Calculated properties

r²SCAN run on orthorhombic Mg5 Zn6 (space group Cmmm, no. 65) finished: CIELAB lightness L* = 92, redness (a*) = -1, yellowness (b*) = -2, C* = 2
r²SCAN run on orthorhombic Au1 Ba1 Ca1 Zn1 (space group Amm2, no. 38) finished: Drude plasma energy ħΩ_p = 3.45 eV, rms electron group velocity at EF = 4.57 ×10⁵ m/s, ρ·λ = 20.5 ×10⁻¹⁶ Ω m², lowest free-carrier plasma energy = 2.50 eV, maximum Drude plasma frequency = 4.00 eV, product of bulk resistivity and mean free path (ρ0λ) along the optimal axis = 16.5 ×10⁻¹⁶ Ω m²
r²SCAN run on rhombohedral CmIrH₆ (space group R3̄m, no. 166) finished: mh* (ab plane) = 0.53 m_0, c-axis hole effective mass = 0.40 m_0
r²SCAN run on monoclinic Hf3 N6 Ta1 Zr2 (space group C2/m, no. 12) finished: number of electrons in occupied 2p states per N atom = 4.1, barycentre of the filled part of the N 2p band referenced to the Fermi energy = -5.89 eV